Computed values

Q: What does DFT-PBEsol give for Ta substituting for Al at the Σ5 (310)[001] symmetric tilt grain boundary in RuAl with the CsCl structure (Γ = 1/0.84 atoms/nm²) (remark: not checked against measurements)?
A: The Δ(2γ_int) per solute atom in the Rice-Wang model, solute at its most stable site on either fracture surface (negative = embrittling) is -0.12 eV.

Task: estimate the r2SCAN+rVV10 result for SO$_2$ adsorbed on clean Si(100)-(2×2), primitive cell, buckled dimers (molecular adsorption, coverage 0.85 nm⁻²).
Answer: surface distortion energy 0.37 eV, deformation energy of the adsorbate 2.22 eV, adsorbate-surface interaction energy relative to the deformed fragments -5.44 eV, nonlocal dispersion contribution to the adsorption energy -0.18 eV, ΔZPE_ads 0.03 eV and highest harmonic vibrational frequency of the adsorbate 768 cm⁻¹

Task: estimate the DFT-r2SCAN result for wurtzite AlN alloyed with Zn and Sn at 4.17% and 4.17% of the cation sites, respectively (fully relaxed, single Al$_{44}$Zn$_2$Sn$_2$N$_{48}$ SQS, single domain) (remark: the same calculation in r2SCAN+rVV10 missed its lab check).
Answer: piezoelectric charge constant d33 5.0 pm/V, piezoelectric charge constant d31 -2.1 pm/V, piezoelectric charge constant d15 -2.8 pm/V and effective d33,f of a film clamped by its substrate, along c 3.86 pm/V

Task: estimate the unimolecular rate theory on ωB97M-V//PBE0-D3(BJ) result for gaseous AlCpI2 (partial pressure 10 Pa in 100 Pa of N$_2$) (remark: this method missed its lab check on main-group rates).
Answer: decadic logarithm of the maximum total rate coefficient for single-step unimolecular decomposition in s⁻¹ at 100 °C -25.8, decadic logarithm of the maximum total rate coefficient for single-step unimolecular decomposition in s⁻¹ at 200 °C -16.5, decadic logarithm of the maximum total rate coefficient for single-step unimolecular decomposition in s⁻¹ at 300 °C -10.3, decadic logarithm of the maximum total rate coefficient for single-step unimolecular decomposition in s⁻¹ at 400 °C -6.0 and conservative (lower-bound) decomposition temperature, total one-step unimolecular rate of 0.01 s⁻¹ 525 °C

Task: estimate the ωB97M-V//ωB97X-D3(BJ) result for the gas-phase dissociative electron attachment e⁻ + BFBr2 → BBr2 + F⁻ (remark: not checked against measurements).
Answer: minimum energy thermochemically required for the reaction at 0 K 3.77 eV

Q: What does rev-vdW-DF2 give for single-layer MoSe$_2$ stacked on polar single-layer CuBiP$_2$Se$_6$ ((2×2)/(1×1) heterostructure, polar layer lattice-matched by strain and polarized away from the MoSe$_2$ on its Cu-free face) (remark: not checked against measurements)?
A: The interlayer BE is 17.53 meV/Å^2, the interlayer distance between facing atomic planes is 3.350 Å and the electric potential of the vacuum above relative to the vacuum below is -0.346 V.

Task: estimate the ωB97M-V//ωB97X-D3(BJ) result for the gas-phase dissociation iPr-fmd⁺ (rearranged) → CH3CHNCHNCH(CH3)2⁺ + CH3 (parent molecule: the neutral radical of the N,N'-diisopropylformamidinato ligand) (remark: not checked against measurements).
Answer: D(0 K) 3.88 eV

Q: What does HSE06 on r2SCAN geometries give for the 98 O atoms in amorphous phase of In-Ga-Zn-O with 2:2:1 cation stoichiometry (pristine, quenched model 3) (remark: such values missed their lab check; a learned potential made the glass)?
A: The site-averaged absolute value of C_Q for ¹⁷O (all O sites) is 4.02 MHz, the average absolute ¹⁷O NQCC (C_Q) across the 54 sites bonded to 3 metal cations is 5.12 MHz, the average absolute ¹⁷O NQCC (C_Q) across the 41 sites bonded to 4 metal cations is 2.67 MHz and the average absolute ¹⁷O NQCC (C_Q) across the 3 sites bonded to 5 metal cations is 2.48 MHz.